Simulation summary

| crystal | system | method | remark | result |
|---|---|---|---|---|
| the gas-phase reaction GeCl3(NHEt) → GeCl3(NH2) + C2H4 | - | r2SCAN-D4//PBE0-D3(BJ) | not checked against measurements | enthalpy change of the reaction at 298 K 75.5 kJ mol⁻¹ |
| gas-phase reaction MoO2Br → MoO2 + Br | - | r2SCAN+rVV10//PBE0-D3(BJ) | not checked against measurements | molar reaction enthalpy at 298 K 393.3 kJ mol⁻¹ |
| the gas-phase reaction HfCl4 + Si(OSiH3)3 → HfCl3 + SiCl(OSiH3)3 | second reactant: a molecular model of an E′ centre, which is a threefold Si with an unpaired electron; surface modeled: silica | r2SCAN-D4//ωB97X-D3(BJ) | not checked against measurements; strong spin-orbit coupling is left out | ΔH of reaction at 298 K 11.0 kJ mol⁻¹ |
| gas-phase reaction SiF4 → SiF3 + F | - | PBE0-D3(BJ) | - | molar reaction enthalpy at 298 K 654.2 kJ mol⁻¹; entropy change on reaction at a temperature of 298 K and a pressure of 1 bar 158 J/(mol K) |
| the gas-phase reaction WO2 → WO + O | - | RPBE//PBE0-D3(BJ) | not checked against measurements; spin-orbit coupling is treated only roughly; a ground state's spin is unsure | molar reaction enthalpy at 298 K 687.3 kJ mol⁻¹ |
| the gas-phase reaction SiCl(CH3)3 + Si(OH)2(OSiH3)2 → Si(CH3)3(OSi(OH)(OSiH3)2) + HCl | second reactant: a molecular model of a geminal silanol; surface modeled: silica | PW6B95-D3(BJ)//ωB97X-D3(BJ) | not checked against measurements | ΔH of reaction at 298 K -19.2 kJ mol⁻¹ |
| gas-phase reaction MoOCl4 + cyclo[OSiH2OSiH2] → MoO(OSiH2OSiH2Cl)Cl3 | second reactant: a molecular model of a siloxane ring of two Si; surface modeled: silica | CCSD(T)//ωB97X-D3(BJ) | not checked against measurements; the new group bends back onto the metal, which a surface may not allow | ΔH of reaction at 298 K -151.0 kJ mol⁻¹ |
| gas-phase reaction Si(CH3)3(OC(CH3)(CHC(CH3)(O))) → Si(CH3)3(OH) + CH3C(O)CHCCH2 | - | ωB97M(2)//PBE0-D3(BJ) | not checked against measurements | molar reaction enthalpy at 298 K 126.8 kJ mol⁻¹ |
| the gas-phase reaction SiH3(OSiMe3) → SiH2 + SiMe3(OH) | - | PBE0-D3(BJ) | not checked against measurements | enthalpy change of the reaction at 298 K 335.1 kJ mol⁻¹; reaction entropy at a temperature of 298 K and a pressure of 1 bar 152 J/(mol K) |
| the gas-phase reaction Al(C2H5)2(dmap) → Al(CH3N(CH2)CH2CH(CH3)O)(C2H5) + C2H6 | dmap: 1-dimethylamino-2-propoxide | ωB97M-V//PBE0-D3(BJ) | not checked against measurements | molar reaction enthalpy at 298 K 95.9 kJ mol⁻¹ |
| gas-phase reaction Ge(NEtMe)2 → GeH(NEtMe) + MeN=CHMe | - | ωB97M-V//PBE0-D3(BJ) | not checked against measurements | enthalpy change of the reaction at 298 K 120.4 kJ mol⁻¹; Gibbs free energy of reaction at 298 K and 1 bar 64 kJ mol⁻¹; Gibbs free energy of reaction at 500 K and 1 bar 24 kJ mol⁻¹; Gibbs free energy of reaction at 700 K and 1 bar -17 kJ mol⁻¹ |
| the gas-phase ligand exchange MoO2F2 + Al(C2H5)3 → MoO2(C2H5)F + Al(C2H5)2F | - | r2SCAN-D4//ωB97X-D3(BJ) | not checked against measurements | ΔH of reaction at 298 K -82.4 kJ mol⁻¹ |
| the gas-phase reaction TeH(iPr) → TeH2 + propene | - | PBE0-D3(BJ) | not checked against measurements | enthalpy change of the reaction at 298 K 96.6 kJ mol⁻¹; reaction entropy at a temperature of 298 K and a pressure of 1 bar 150 J/(mol K) |
| gas-phase reaction YI3 + NH3 → YI2(NH2) + HI | - | r2SCAN-D4//PBE0-D3(BJ) | not checked against measurements | enthalpy change of the reaction at 298 K 97.4 kJ mol⁻¹ |
| gas-phase reaction POCl3 + NH3 → POCl2(NH2) + HCl | - | ωB97M-V//PBE0-D3(BJ) in PySCF | not checked against measurements | enthalpy change of the reaction at 298 K -28.1 kJ mol⁻¹ |
| gas-phase reaction SnH3(NH2) → SnH2 + NH3 | - | r2SCAN-D4//PBE0-D3(BJ) | not checked against measurements | enthalpy change of the reaction at 298 K 74.5 kJ mol⁻¹ |